DFT results

We ran PBEsol on HSE06 geometries on the vacancy–carbon complex (V_{O}–C_{O}) in sapphire (Al2O3) (charge -1, spin 1/2, about C1 symmetry, nucleus: Al with 5 O at 1.89 to 2.08 Å and 1 C at 1.91 Å, 5.68 Å from the atom with the most spin) (remark: the isotropic part lacks core polarization) and found that its ²⁷Al Fermi contact coupling A_iso is 116 MHz and its ²⁷Al anisotropic hyperfine constant b (A∥ = a + 2b) is 5.52 MHz.

We ran r2SCAN on HSE06 geometries on a nitrogen-on-aluminum antisite in 2H-AlN (charge +1, spin 1/2, about Cs symmetry, nucleus: Al with 4 N at 1.86 to 1.98 Å, 2.85 Å from the atom with the most spin, mean of 2 alike) (remark: the isotropic part lacks core polarization) and found that its ²⁷Al Fermi contact coupling A_iso is 6.49 MHz and its ²⁷Al anisotropic hyperfine constant b (A∥ = a + 2b) is 1.47 MHz.